[DFT-r2SCAN] Hf2N4SrZr (No. 10): theoretical energy gap = 0.00 eV
[DFT-HSE06] ZnBe3Se4 (I-42m): theoretical energy gap = 3.53 eV
[DFT-HSE06] Al3La5O18Ti3 (No. 143): theoretical energy gap = 4.27 eV
[HSEsol] InZr2N2 (P4/nmm): theoretical energy gap = 0.00 eV
[DFT-HSE06] orthorhombic InO4V: theoretical energy gap = 4.83 eV
[DFT-r2SCAN] C9Hf13N7Ta2W (No. 123): theoretical energy gap = 0.00 eV
[DFT-HSE06] Ag8Cl48CuRb15Tb8 (No. 160) (remark: 4f levels left out): theoretical energy gap = 4.72 eV
[DFT-HSE06] BaO3Pd (No. 194): theoretical energy gap = 1.64 eV
[DFT-HSE06] Ag3In2O12P3 (No. 167): theoretical energy gap = 3.69 eV
[DFT-HSE06] La2O7Si2 (No. 11): theoretical energy gap = 6.69 eV
[DD-RSH-CAM] Li3BN2 (P42/mnm): theoretical energy gap = 5.94 eV
[DFT-r2SCAN] CN4Nb4 (No. 87): theoretical energy gap = 0.00 eV
[DFT-HSE06] CaBiSbO6 (P312): theoretical energy gap = 3.26 eV
[DFT-HSE06] As2Ca2Cd2Se2Sr (No. 166): theoretical energy gap = 1.77 eV
[DFT-HSE06] RbScO2 (P63/mmc): theoretical energy gap = 5.09 eV
[DFT-HSE06] In2V3Cl8 (R-3m): theoretical energy gap = 2.82 eV